First-principles data

crystal  space group  system  method  remark  result
tetragonal Pt₃AgZn₂(103) surface  #123  top layer Pt, then PtAgZn₂  r2SCAN meta-GGA  -  outward relaxation of surface Pt atoms relative to the slab center -0.11 Å
triclinic CaGeO₃  #2  F-on-O substitution, Wyckoff position 2i (0.36, 0.88, 0.62), at the chemical potential limit that most favours the defect  r2SCAN with HSE06 band edges  -  formation energy (E_F = E_g/2) 0.44 eV
orthorhombic ordered Mg₀.₅Zn₀.₅O(100) surface  #26  top layer MgO, then ZnO, from the bulk band edges  HSE06 hybrid DFT  -  E_vac − E_CBM 2.41 eV
cation-ordered wurtzite Zn₃WN₄  -  Zn-on-W antisite defect, reservoirs: phases into which the host would decompose  r2SCAN with HSE06 band edges  -  formation energy (charge +2, Fermi level at VBM) 3.83 eV; formation energy (charge +1, Fermi level at VBM) 5.34 eV; formation energy (charge -1, Fermi level at VBM) 8.86 eV; formation energy (charge -2, Fermi level at VBM) 10.59 eV; formation energy (charge -3, Fermi level at VBM) 12.92 eV; formation energy (charge -4, Fermi level at VBM) 15.80 eV
CsTiBr3  C2/m  (010) surface, ending in half a plane of Br over CsTiBr  r2SCAN+U+rVV10  -  occupied surface-state level above the bulk VBM 0.46 eV; tensile surface stress τ averaged over in-plane directions -0.1 N/m
tetragonal ordered ZnTe₀.₅Se₀.₅  #122  Zn vacancy defect, under the most favorable growth conditions for the defect  r2SCAN+rVV10 with HSE06 band edges  further charges may be stable  formation energy (charge -1, Fermi level at VBM) 2.25 eV; formation energy (charge -2, Fermi level at VBM) 3.08 eV
monoclinic Sr₃CuRhO₆(010) surface  #15  top layer Sr₂O₂, then Sr, from the bulk band edges  HSE06 hybrid DFT  -  ionization potential 3.73 eV
Tl3SbS4  P-1  (001) surface, ending in Tl over S  r2SCAN+rVV10  -  E_surf 0.29 J/m^2
cubic Ca₆ZrSe₈(210) surface  #225  top layer Se, then Ca₂ZrSe₂, from the bulk band edges  r2SCAN+rVV10  -  E_vac − E_CBM 3.55 eV
rhombohedral Ti₂Se₃(0001) surface  #148  top layer a half layer of Ti, then 3 Se  r2SCAN meta-GGA  -  on-site magnetic moment μ of the outermost Ti atoms 0.13 μB
6H-SrIrO₃  -  one iridium and one strontium atom with their lattice sites swapped, charge: 0  r2SCAN meta-GGA  ends as another defect, in which an exchanged atom lies far from the site that it was given  antisite pair formation energy (nearby sites) 4.30 eV
orthorhombic ErCoC₂(011) surface  #38  top layer Er, then C  r2SCAN meta-GGA  -  work function φ 2.04 eV
skutterudite Co₂Ge₃Te₃  #148  O-on-Te substitution, at (0.05, 0.6, 0.6), Wyckoff 18f, defect E_form minimized over allowed chemical potentials  r2SCAN with HSE06 band edges  further charges may be stable  formation energy (charge 0, Fermi level at VBM) 2.49 eV; formation energy (charge -1, Fermi level at VBM) 3.38 eV
rhombohedral BiInTe₂  #160  Sn-on-In substitution  r2SCAN+rVV10 with HSE06 band edges  The perfect crystal gains by a distortion that a defect or a carrier set off in another calculation, so it is probably unstable at 0 K, and these numbers are for the undistorted form  charge-state transition level (0/-) referenced to the VBM 0.00 eV; charge-state transition level (0/-) under the CBM 0.15 eV
trigonal ordered Mg₀.₅Zn₀.₅Se  #156  Al-on-Mg substitution  DD-RSH-CAM  -  charge-state transition level (+/0) referenced to the VBM 3.56 eV; charge-state transition level (+/0) under the CBM 0.04 eV
orthorhombic Y₃Co₂(010) surface  #58  top layer Co, then Y  r2SCAN meta-GGA  -  work function φ 3.52 eV
monoclinic Sc₂GeTe₄  #12  F-on-Te substitution, atomic position 4i: 0.12, 0, 0.46  r2SCAN+rVV10 with HSE06 band edges  -  charge-state transition level (+/0) referenced to the VBM 0.80 eV; charge-state transition level (+/0) under the CBM 0.00 eV
zinc-blende GaAs  #216  S-on-As substitution, under the most favorable growth conditions for the defect  r2SCAN with HSE06 band edges  further charges may be stable  formation energy (charge +1, Fermi level at VBM) -0.10 eV; formation energy (charge 0, Fermi level at VBM) 1.25 eV
C28H16Cu2FeN12  P-1  H vacancy, site 2i at 0.17 0.49 0.91  HSE06 hybrid DFT  -  charge-state transition level (0/-) referenced to the VBM 1.55 eV; charge-state transition level (0/-) under the CBM 1.17 eV
tetragonal TlCu₂S₂(101) surface  #139  top layer a half layer of Tl, then Cu  r2SCAN meta-GGA  -  outward relaxation of surface Tl atoms relative to the slab center -0.20 Å
orthorhombic Ba₂Ge₂Te₅  #33  O-on-Te substitution, Wyckoff position 4a at (0.06, 0.68, 0.95), chemical potentials most favourable to the defect  r2SCAN+rVV10 with HSE06 band edges  -  formation energy (charge +2, Fermi level at VBM) 1.61 eV; formation energy (charge 0, Fermi level at VBM) 1.13 eV; formation energy (charge -1, Fermi level at VBM) 2.65 eV; formation energy (charge -2, Fermi level at VBM) 3.69 eV
TiSnS4  P2/m  -  r2SCAN+rVV10  -  electron affinity (EA) of a single layer 6.36 eV; monolayer thickness excluding van der Waals radii 2.88 Å; lattice strain on going from bulk to free-standing monolayer 0.0 %; layer-to-layer distance in the crystal 5.83 Å; shortest interlayer contact 3.61 Å
monoclinic Cd₂(SO₄)(OH)₂  #15  vanadium-on-Cd substitution, under the most favorable growth conditions for the defect  r2SCAN with HSE06 band edges  -  formation energy (E_F = E_g/2) 0.87 eV
RbBSe3  P21/c  O on Se's site, site 4e at 0.04 0.69 0.86  r2SCAN+rVV10 with HSE06 band edges  further charges may be stable  no. of unpaired electrons for defect charge +1 1; no. of unpaired electrons for defect charge 0 0.00